Calculated properties

Task: estimate the r²SCAN result for a (10-10) slab of SnY2C (P63/mmc, No. 194) (15.5 Å thin film).
Answer: E_surf 1.37 J/m^2

Task: estimate the PET-OMat-S (machine-learned potential) result for a (11-20) slab of CuNi2Y (R-3m, No. 166) (6.1 Å thin film).
Answer: E_surf 1.56 J/m^2

Task: estimate the HSE result for a (1 0 1) slab of In5NiPd4 (P4/mmm, No. 123) (12.6 Å thin film) (remark: doubtful: it includes the strain energy of another functional's geometry).
Answer: E_surf 1.30 J/m^2

Task: estimate the r²SCAN result for a (0 0 1) slab of calcium metavanadate (C2/c, No. 15) (11.1 Å thin film).
Answer: E_surf 0.63 J/m^2

Q: What does r²SCAN+rVV10 give for a (1 1 0) slab of WAs (I41md, No. 109) (7.1 Å thin film) (remark: doubtful: it includes the strain energy of another functional's geometry)?
A: The E_surf is 1.68 J/m^2.

Task: estimate the GGA-PBEsol result for a (0 1 0) slab of Ba2CN2Br2 (C2/m, No. 12) (6.9 Å thin film).
Answer: E_surf 0.34 J/m^2

Q: What does HSE give for a (11-20) slab of Zn5Se3Te2 (R3m, No. 160) (4.1 Å thin film)?
A: The E_surf is 0.21 J/m^2.

Q: What does vdW-DF3-opt1 give for the (10-10) surface of LaY2ScIn4 (R-3m) (7.6 Å film) (remark: doubtful: it includes the strain energy of another functional's geometry)?
A: The E_surf is 1.10 J/m^2.

Task: estimate the HISS result for a (0 0 1) slab of RhV4 (C2/m, No. 12) (7.9 Å thin film) (remark: doubtful: it includes the strain energy of another functional's geometry).
Answer: E_surf 3.00 J/m^2

Q: What does HSEsol give for a (1 0 0) slab of Sc5Sb4S (I4/mmm, No. 139) (6.0 Å thin film) (remark: doubtful: it includes the strain energy of another functional's geometry)?
A: The E_surf is 1.24 J/m^2.

Q: What does HSE give for the (001) surface of NiCuAl (Cmcm) (9.5 Å film) (remark: doubtful: it includes the strain energy of another functional's geometry)?
A: The E_surf is 1.94 J/m^2.

Q: What does r²SCAN+SOC give for a (1 0 0) slab of RuPdSrGe2 (I-4m2, No. 119) (4.2 Å thin film) (remark: doubtful: it includes the strain energy of another functional's geometry)?
A: The E_surf is 1.33 J/m^2.

Q: What does GGA-PBEsol give for a (1 0 0) slab of AgLaO (P4/nmm, No. 129) (10.0 Å thin film)?
A: The E_surf is 0.75 J/m^2.

Q: What does r²SCAN+rVV10 give for a (1 1 0) slab of Pb5S3Se2 (I4/mmm, No. 139) (12.0 Å thin film)?
A: The E_surf is 0.33 J/m^2.

Q: What does GGA-PBEsol give for the (10-10) surface of Os2B3 (P63/mmc) (7.6 Å film)?
A: The E_surf is 2.90 J/m^2.

Task: estimate the GGA-PBEsol result for a (1 0 0) slab of IrRu3 (Pmmn, No. 59) (6.4 Å thin film).
Answer: E_surf 2.99 J/m^2

Q: What does PET-OMat-S (machine-learned potential) give for a (1 0 0) slab of Co5Fe2Si (Pbam, No. 55) (4.8 Å thin film)?
A: The E_surf is 2.48 J/m^2.

Q: What does r²SCAN give for the (110) surface of Y2CuGa (P4/mmm) (9.7 Å film)?
A: The E_surf is 1.13 J/m^2.

Task: estimate the r²SCAN result for a (1 1 0) slab of ZnNbSc2 (P4/mmm, No. 123) (4.3 Å thin film).
Answer: E_surf 1.30 J/m^2

Q: What does r²SCAN give for the (100) surface of Au3GeSb (P-1) (8.5 Å film) (remark: doubtful)?
A: The E_surf is 0.52 J/m^2.

Q: What does GGA-PBEsol give for the (100) surface of Ag2GeO3 (Cmc21) (4.8 Å film)?
A: The E_surf is 0.27 J/m^2.

Task: estimate the PET-MAD-S 1.6 (machine-learned potential) result for a (0001) slab of Cu3YMg3 (P63/m, No. 176) (6.5 Å thin film).
Answer: E_surf 1.13 J/m^2

Q: What does HISS give for a (10-10) slab of In2AgNi2 (P-3m1, No. 164) (11.2 Å thin film) (remark: doubtful: it includes the strain energy of another functional's geometry)?
A: The E_surf is 1.33 J/m^2.

Task: estimate the GGA-PBEsol result for a (0 1 0) slab of ZnLa2Si (P21/m, No. 11) (6.2 Å thin film).
Answer: E_surf 1.09 J/m^2